Au4InGeSb2 in Fmmm, 121Sb Mössbauer spectrum | r²SCAN | isomer shift (IS) at the Sb site relative to InSb: -1.54 mm/s | e²qQ for Sb: -1.08 mm/s | Vzz at the Sb nucleus: 2.45 ×10²¹ V/m² | asymmetry parameter η of the Sb EFG tensor: 0.16